{"formula": "clean β-Ga2O3(010) slab", "case": "N atom (bonded to 2 C and Hf, and to Ga of the surface; N-C 1.49 to 1.50 Å, N-Hf 2.22 Å, N-surface Ga 2.02 Å) of intact adsorbed Hf(NMe2)4, coverage 0.73 × 10¹⁴ cm⁻²", "xc": "r2SCAN+rVV10", "remark": "the surface is metastable, as it has a lower form; partly dissociated, with a bond stretched by over 18%; a bond of the surface opens", "height above the adsorbate-free surface's top heavy atom [Å]": 1.7}
{"formula": "free-standing (011) slab of monoclinic (P21/c) Hf0.5Zr0.5O2 with 8 cation layers", "case": "alternating Hf and Zr planes, 3 HCl adsorbed per 38 Å² cell on each surface", "xc": "one-shot HSE06 on r2SCAN+rVV10 orbitals and geometries", "remark": "not checked against measurements; some molecules are loosely bound and turn easily; sensitive to the arrangement of H; the k-mesh can miss a band edge", "electron affinity (from the bulk band edge, face with the higher vacuum level) [eV]": 4.05, "electron affinity (from the bulk band edge, face with the lower vacuum level) [eV]": 3.27}
{"formula": "single H trapped at an O vacancy in amorphous In–Ti–O with an In:Ti cation ratio of 5:1", "case": "averaged across sites", "xc": "DD-PBE0", "remark": "a learned potential made the glass; not checked against measurements; in r2SCAN it would probably ionise first at some sites", "lowest single-hop barrier (charge +1, from H on metal to a hydroxyl) [eV]": 1.13, "lowest single-hop barrier (charge +1, H moves among the metals) [eV]": 1.38}
{"formula": "missing oxygen atom near the interface of o-HfO2(100) on a-Al2O3", "case": "depth 2.1 Å in o-HfO2 (from interface 2), 3-fold Hf-coordinated site", "xc": "HISS", "remark": "one site in one model; the same calculation in HSE06 missed its lab check", "transition level above valence band of orthorhombic HfO2 (+2/+1) [eV]": 4.28, "transition level above valence band of orthorhombic HfO2 (+1/0) [eV]": 4.60, "transition level above valence band of orthorhombic HfO2 (0/-2) [eV]": 6.03}
{"formula": "amorphous 1:3:6 indium-gallium-zinc oxide", "case": "O atom (bonded to 1 In and 3 Zn; 3.47 Å from the defect) at an O vacancy (charge +2; the missing O was bonded to 1 Ga and 3 Zn; nearest metals Zn at 2.3 Å, Zn at 2.5 Å, Zn at 2.6 Å, Ga at 2.8 Å and Zn at 3.2 Å)", "xc": "r2SCAN", "remark": "not checked against measurements; a learned potential made the glass; includes a lasting rearrangement of the glass; without the cell's charged background, about 0.2 eV higher per unit of positive charge; with the core hole its sign may differ", "initial-state O 1s binding-energy shift (relative to its element's mean in the defect-free film) [eV]": 0.90, "initial-state O 1s binding-energy shift (relative to the same atom without the defect) [eV]": 0.18}
{"formula": "bare (110)-oriented RuAl surface", "case": "ordered monolayer of the carboxylic acid C12H24O3 (R-COOH → RCOO* + ½ H2, R = 11-hydroxyundecyl), surface density 3.19 molecules per nm², 2 in each cell", "xc": "BEEF-vdW on rev-vdW-DF2 geometries", "remark": "this kind of calculation missed its lab check; r2SCAN+rVV10's magnetism here may be an artefact; such changes were mostly too negative", "change in work function on coating [eV]": -0.98}
{"formula": "InSb (space group F-43m) doped with 4.5×10²⁰ cm⁻³ Sn occupying 3.12% of the Sb sublattice", "case": "periodic doping, neutral charge state, lattice vectors held at pristine r2SCAN+rVV10 values, SOC off", "xc": "LAK on r2SCAN geometries", "remark": "not checked against measurements", "band velocity relative to the undoped band's (corrected for the array's band folding, at the Fermi surface)": 1.01, "spectral weight kept by the unfolded band (at the Fermi surface) [%]": 89, "share of the band on Sn (at the Fermi surface) [%]": 6.1, "share of the band on the replaced atom before doping (at the Fermi surface) [%]": 2.4}
{"formula": "Q³ α-cristobalite SiO2(101) surface (4.9 SiOH nm⁻²)", "case": "band of the O-H stretch of weakly hydrogen-bonded OH bonded to Si (2 modes per cell) at the reacting site after the step Ta-O-H* + HfCl4 → Ta-O-HfCl3* + HCl (earlier: TaCl5 binds at O-H and loses Cl as HCl, then H2O replaces the grafted group's Cl with OH, releasing HCl (four times)), slab model with a cell area of 1.6 nm²", "xc": "PBEsol", "remark": "not checked against measurements; the product may have lower forms", "infrared intensity (per cell, field normal to the surface) [km/mol]": 110}
{"formula": "oxidation reaction of Ge(SiH3)3-SiH3 (cluster representation of SiGe) at its Ge–Si bond with the aqueous H2O2/F⁻ system", "case": "3 extra explicit water molecules, etchant 1 M with components pre-complexed, non-lowest alternative, multi-step oxidation", "xc": "ωB97M-V/C-PCM//B3LYP-D4", "remark": "this method missed its lab check; rough, as a constrained structure stands in for a saddle; ωB97M-V's barriers for Ge and SiGe are far above those from measured etch rates", "Gibbs energy barrier at 25 °C (largest rise from the reactants or any minimum reached first) [kJ/mol]": 89.8}
{"formula": "amorphous GaZnO_x (Ga/Zn = 5/1)", "case": "Ga atom (bonded to 4 O; 1.56 Å from the defect) at an O vacancy (charge +2; the missing O was bonded to 3 Ga; nearest metals Ga at 1.6 Å, Ga at 2.2 Å, Ga at 2.6 Å, Ga at 3.3 Å and Ga at 3.4 Å)", "xc": "LAK on r2SCAN geometries", "remark": "such values missed their lab check; a learned potential made the glass; includes a lasting rearrangement of the glass", "quadrupole coupling C_Q of ⁷¹Ga [MHz]": 20.2}
{"formula": "reaction H2* → 2 H* on Si-terminated TaSi2(10-12) precovered with 15.7 H per nm²", "case": "periodic surface cell of 1.53 square nanometres", "xc": "rev-vdW-DF2", "remark": "this method missed its lab check on clean surfaces' barriers; the surface itself rearranges; the layer rearranges into a lower form than its reference; the layer has a lower arrangement that the search missed; counts from the reactant's rearranged layer; the search may have missed a lower arrangement of the layer; DFT didn't follow the whole path", "activation barrier from the adsorbed reactant [eV]": 1.02}
{"formula": "bare MgO(100)", "case": "surface Mg atom (bonded to 5 O, and to Cl of the adsorbate; 0.1 Å above the adsorbate-free surface's top heavy atom; one of 2 alike) beside the adsorbed product of the step Si2Cl6 → SiCl3* + SiCl3* (SiCl3 = trichlorosilyl), coverage 0.71 per nm²", "xc": "r2SCAN ΔSCF on r2SCAN+rVV10 geometries", "remark": "its lab check passed, but had no case like this; its calibration, in a metal, may not carry over; the product may have lower forms", "core-level Mg 2p3/2 binding energy (from the vacuum level of the adsorbate-free surface, calibrated to one measured line) [eV]": 53.69}